We ran Hartree-Fock on ordered In0.5Ga0.5P0.5Sb0.5 [Pmm2] and found that its theoretical widest gap near the Fermi level is 5.702 eV and its theoretical gap between filled and empty levels is 5.702 eV.

When ZrTiWSi2 [Cmmm] is calculated with OFR2, the density of states within about 0.4 eV of the Fermi level is 0.415 states/eV per atom and the energy of mixing from Ti2WSi2 and Zr2WSi2 in the P4/mbm structure is 24.48 meV/atom.

When Hf on the Mo site in gamma-MoC [P-6m2] (1-in-18 replacement) is calculated with DFT-PBEsol, the substitution energy is 0.63 eV.

We ran rVV10 on a 2D sheet of SnPtO4 [C2/m] (2 monolayers) and found that its cleavage energy is 0.55 J/m2.

When a neutral Ca-on-In antisite in CaInAlS4 [Cmcm] (28-atom simulation cell, with respect to the elemental phases) is calculated with DFT-HSE06 (remark: doubtful: it includes the strain energy of another functional's geometry), the formation energy is -0.91 eV.

We ran rVV10 on the (101) surface of CaPt2GaSn [P4/nmm] (7.9 Å film) and found that its density of states within about 0.2 eV of the Fermi level is 0.513 states/eV per atom.

When a neutral Sc-site vacancy in ScPd6Sb [P4/mmm] (32-atom simulation cell, with respect to the elemental phases) is calculated with N12 (remark: doubtful: it includes the strain energy of another functional's geometry), the formation energy is 4.34 eV.

When a (100) slab of SrScHfPt2 [I-4m2] (thickness t = 6.8 Å) is calculated with mBEEF (remark: doubtful: it includes the strain energy of another functional's geometry), the surface energy is 1.30 J/m2.

We ran PET-OMAD-S (machine-learned potential) on Hf2N [P-3m1] and found that its bulk modulus is 169 GPa.

We ran DD-r2SCANH on a neutral Hf-site vacancy in ordered HfSn0.5Ge0.5O4 [C2/m] (simulation box of 36 atoms) (remark: doubtful) and found that its theoretical widest gap near the Fermi level is 2.954 eV.

When Cl substituting for O (4-fold site) in Mg2BiVO6 [Cmcm] (1 in 24) is calculated with DFT-r2SCAN, the substitution energy is 3.54 eV.

When a (11-20) slab of NbW4Mo [P3m1] (thickness t = 6.7 Å) is calculated with PET-OMAD-S (machine-learned potential), the surface energy is 3.27 J/m2.

We ran r2SCAN+rVV10 on Zr2ScIr6Co3 [C2/m] and found that its formation energy is -0.52 eV/atom.

When Li3AcAsP [C2/m] is calculated with r2SCAN+D3(BJ)-ATM, the formation energy is -1.16 eV/atom.

When a (100) slab of BeHgS2 [Pna21] (thickness t = 12.8 Å) is calculated with DFT-r2SCAN, the ionization potential is 6.29 eV.

When a (0001)-oriented film of Mn2Bi3 (around 9 angstroms thick, outermost manganese swapped out for rhenium) is calculated with AM05, the work function is 3.52 eV.